Computed values

With rev-vdW-DF2 on r²SCAN+rVV10 geometries, we obtain for one Ne atom on free-standing graphene with a six-atom hole (one ring) (in its physisorption well) a size of the largest atomic moment that opposes the main one (in its PAW sphere) of 0.52 μB and a size of the largest atomic moment (in its PAW sphere) of 0.52 μB.

Calculations on Sb in place of one Al atom 2.1 Å below the Al/Ni-terminated NiAl(110) surface with r²SCAN+rVV10 on rescaled rev-vdW-DF2 geometries (remark: the same calculation in rev-vdW-DF2 missed its lab check on pure metals) yield a substitution energy of Sb for Al (Sb referenced to gas-phase SbH3 minus 3/2 H2, Al to solid Al) of 0.64 eV and a seg. energy (ref. like site at depth 4.2 Å, negative favors this site) of -0.18 eV.

With r²SCAN + T-matrix and Boltzmann transport, we obtain for a Bi_Si center in diamond cubic Si (charge +1, no free-carrier scattering) (remark: this method missed its lab check on dopants that give free carriers) a κ_lat(300 K) at a defect concentration of 1×10¹⁷ cm⁻³ of 163 W m-1 K-1, a lattice component of the thermal conductivity at room temperature with 1 × 10¹⁸ defects per cm³ of 152 W m-1 K-1, a phononic thermal conductivity at room temperature with 1 × 10¹⁹ defects per cubic centimetre of 120 W m-1 K-1 and a phonon thermal conductivity at room temperature and a defect density of 1 × 10²⁰ cm⁻³ of 58.6 W m-1 K-1.

With r²SCAN+rVV10, we obtain for a surface O atom (bonded to Ti; accepting an H bond from N, accepting 2 H bonds from O; 0.2 Å below the adsorbate-free surface's top heavy atom) beside reacted BuNH2 (turned into C4H12N (with H from the slab, with no bond to the surface)) on (001)-oriented anatase TiO2 after surface hydroxylation (4.7 × 10¹⁴ terminal OH groups/cm²) (coverage 0.78 per nm²) (remark: the real surface's full reconstruction is left out; other products may be lower) a r(O-Ti) of 1.72 Å, a shortest H-bond length H···A (accepted from O) of 1.55 Å and a H-to-acceptor distance in the hydrogen bond received from nitrogen of 1.61 Å.

With rev-vdW-DF2, we obtain for CH3CHO* → CH3CO* + H* on W(110) a r(C···H) of the scissile bond in the transition structure of 1.57 Å, a magnitude of the imaginary vibrational wavenumber at the saddle point, slab kept rigid of 891 1/cm, a Bader charge on the adsorbate in the transition state (net) of -1.16 e and a ZPE difference between transition state and initial state of -0.12 eV.

Calculations on cleavage through a sheet of Pb on Cu sites in the (111) plane of Cu (Fm-3m) (4.52 Pb per nm² or 1 per 4 primitive cells of the plane, neutral cell, cut between atomic planes 2.06 Å apart) with RPBE on rescaled r²SCAN geometries (remark: not checked against measurements) yield a change in unrelaxed cleavage energy per Pb atom with respect to the pristine crystal of -1.28 eV, a maximum traction under rigid separation (estimated at the r2SCAN peak-traction opening) of 11.2 GPa and a peak traction change Δσ_max/σ_max,0 relative to the pure crystal (estimated at the r²SCAN peak opening) of -35.3 %.

Calculations on the reaction AlH(N(CH3)2)* → AlH* + N(CH3)2* on Al-terminated θ-CuAl2(001) with rev-vdW-DF2 (remark: this method missed its lab check; the surface itself rearranges) yield an activation energy from the adsorbed reactant of 1.00 eV.

With B3LYP-D4/C-PCM with no outer waters, we obtain for C5H7NO4²⁻ dissolved in water (singlet; ligand, in any protonation state: L-glutamate) a d(N–H) of the most positively charged hydrogen of 1.022 Å and a zero point energy EZP of 330.0 kJ/mol.